Calculated properties

Q: What does PBE0@PBE give for Cd₅STe₄ (space group Cm)?
A: The calculated widest band gap in the vicinity of the Fermi level is 1.668 eV and the calculated ε(lowest unoccupied) − ε(highest occupied) is 1.668 eV.